DFT results

| Formula | Space group | Case | Functional | Remark | Result |
|---|---|---|---|---|---|
| interstitial O in amorphous InGaZnO4 | - | at a site where it rests at charge 0 as a peroxide ion, with O bonded to Ga at 1.88 Å, Zn at 1.98 Å, and O bonded to Zn at 2.02 Å, In at 2.45 Å | HSE06 | a learned potential made the glass; not checked against measurements, and a related check on crystals missed; the RPA puts such levels lower in energy; one site in one model; includes a lasting rearrangement of the glass | E$_{CBM}$ - E(0/-2) 1.18 eV |
| 4H-SiC | P6$_3$mc, no. 186 | interstitial nickel atom (Ni$_{i}$), 4H polytype, charge +1, spin 1/2, about Cs symmetry, nucleus: C with 4 Si at 1.88 to 1.89 Å, 4.74 Å from the atom with the most spin, mean of 2 alike | HSE06 | - | ¹³C Fermi contact term a 2.88 MHz; dipolar part of the ¹³C hyperfine interaction, (A∥ − A$_{iso}$)/2 1.88 MHz; spin density integrated over the atom's Voronoi cell 0.015 electrons; PAW-sphere s spin population of the atom 0.001 electrons; net p-electron spin within the atom's projector augmented-wave sphere 0.009 electrons |
| Hf(CH$_3$NCH$_2$)(ads) → Hf(ads) + CH$_3$NCH$_2$(ads) on HfN(100) with mixed Hf/N termination | - | - | harmonic transition-state theory on rev-vdW-DF2 | this method missed its lab check on barriers; the program warned about an electronic state | log10 of the forward rate coefficient in s⁻¹ at 200 °C -4.6; log10 of the forward rate coefficient in s⁻¹ at 300 °C -1.5; log10 of the forward rate coefficient in s⁻¹ at 400 °C 0.6; log10 of the backward rate constant in site⁻¹ s⁻¹ at 300 °C and unit coverages 8.5 |
| rutile TiO2 with 2 La for Ti and 1 Mo for Ti in 8 formula units | - | lowest arrangement found, stress-free, space group P1, the ideal rutile cell's axes a ≤ b | PBEsol | not checked against measurements; the rutile cell is partly reconstructed; the cell is polar, so this may be a frozen ferroelectric's response; undoped rutile TiO2 comes out much too soft; includes local shifts around the defects | formal-charge ionic polarization 31.7 μC/cm² |
| carbon adatom layer on the Ti$_5$Si$_3$(0001) surface exposing both silicon and titanium | - | 1.44 nm² cell | rev-vdW-DF2 | the surface itself rearranges | work function at a coverage of 14.6 per nm² 5.06 eV; q$_{Bader}$ per adsorbate (average, 14.6 nm⁻²) -2.09 e |
| P63mc GaN containing 2.7×10²¹ cm⁻³ of Si_N substitutional defects (6.25% of N sites) | - | periodic array of neutral dopants, at the undoped r2SCAN lattice, no spin-orbit coupling | HSE06 on r²SCAN geometries | not checked against measurements; the valence band edge is ill-defined | computed mean energy of the lowest minority-spin impurity band in the gap (above the valence band edge) 0.55 eV; computed bottom of the lowest minority-spin impurity band in the gap (above the valence band edge) 0.28 eV; computed top of the lowest minority-spin impurity band in the gap (above the valence band edge) 0.76 eV; occupied fraction of the lowest minority-spin defect band inside the band gap 100 %; share on Si of the lowest minority-spin impurity band in the gap 23 %; proportion of the lowest in-gap impurity band localised on the neighbours of Si (minority spin) 37 % |
| monoclinic HfO$_2$ | P2$_1$/c, no. 14 | substitutional fluorine impurity at the oxygen site paired with a hafnium vacancy (F$_{O}$–V$_{Hf}$), charge -3, on the O site with 3 Hf at 2.04 to 2.14 Å, atom: O with 2 Hf at 1.92 to 1.98 Å, 2.2 Å from the defect | PBEsol ΔSCF on r²SCAN geometries | such values missed their lab check | ΔE$_B$(O 1s) relative to the same site in the perfect lattice -1.51 eV; O 1s BE shift referenced to the mean over O sites in the pristine host -1.75 eV |
| bare Si(100), with buckled dimers (p(2×2)) | - | one impact of a neutral 35 eV Ar atom, incident along the normal, on a line that passes 1.79 Å from Si at the top and 0.84 Å from Si 1.4 Å below the top, slab at 0 K | r²SCAN molecular dynamics | not checked against measurements; one trajectory, not a mean | number of the slab's bonds left broken (between the atoms that remain, after relaxing) 7; number of new bonds in the slab (between the atoms that remain, after relaxing) 12 |
| polar orthorhombic (Pca21) HfO2 with B on 6.25% of the cation sites and compensating vacancies on 1.56% of the O sites | - | stress-free, one quasi-random Hf30B2O63 cell | r²SCAN+rVV10 | not checked against measurements | arithmetic mean of the Voigt and Reuss bulk moduli 208 GPa; Hill shear modulus, G$_H$ 102 GPa |
| InAs (F-43m) with Ge on 3.12% of the As sites (5.6×10²⁰ cm⁻³) | - | periodic array of neutral dopants, at the undoped r2SCAN+rVV10 lattice, no spin-orbit coupling | TASK on r²SCAN geometries | not checked against measurements | Fermi level position below the VBM in a rigid-band model of the undoped host with the same number of holes 0.188 eV; rigid-band density of states at the Fermi level of the undoped host at the same hole concentration 4.5e+21 per eV per cm³ |
| ZrO$_2$ in non-crystalline form | - | reaction Zr-O + H2O → Zr-OH + H-O of one molecule with one Zr-O bond, at one 2.05 Å bond picked as typical, with the attacked Zr bonded to 7 O, and the leaving O to 3 Zr at angles of 98° and 140° to the bond | r²SCAN on r²SCAN+rVV10 geometries | barely checked against measurements; a learned potential made the glass; other bonds change too; probably about 0.2 eV too low, to judge by coupled cluster on molecules; the search is unsure in glasses with a metal; the attacked bond doesn't fully break | barrier height ΔE‡ relative to the infinitely separated molecule and glass 1.87 eV; energy barrier relative to the most stable pre-reaction complex at the bond 0.16 eV |
| AcOH/Mo(110) (clean surface) | - | coverage 0.89 per nm², intact | r²SCAN+rVV10 | - | closest bonding distance of adsorbate O to surface Mo 2.13 Å; closest bonding distance of adsorbate C to surface Mo 2.16 Å; largest Δd(C-O) on adsorption 0.246 Å; largest Δd(C-H) on adsorption 0.009 Å; largest Δd(O-H) on adsorption 0.006 Å |
| NH adsorbed on Si-terminated tetragonal MoSi2(112) | - | - | optB88-vdW//rev-vdW-DF2 | the same calculation in rev-vdW-DF2 missed its lab check | formation energy (reference species: NH$_3$(g), H$_2$(g)) -0.67 eV |
| NiSi | Pnma, no. 62 | substitutional gallium impurity at the silicon site (Ga$_{Si}$) | r2SCAN | - | Bader charge on Ga 0.44 e; μ(Ga) 0.0 μB; Ω$_{rel}$ 2.2 Å3; minimum Ga-Ni distance 2.35 Å; minimum Ga-Si distance 2.68 Å |
| gas-phase reaction InMe2(OCH2CF3) → InMe2 + OCH2CF3 | - | - | a collision-limit estimate on ωB97M(2)//PBE0-D3(BJ) | not checked against measurements | upper-bound log10 k(p→∞) at 200 °C, with k in s⁻¹ -20.9; upper-bound log10 k(p→∞) at 300 °C, with k in s⁻¹ -13.8; upper-bound log10 k(p→∞) at 400 °C, with k in s⁻¹ -8.7 |
| twin boundary on (31$\bar{4}$1) in AlB$_2$-type TiB$_2$ | - | - | r2SCAN | - | largest cavity radius, center to nearest nucleus 1.98 Å |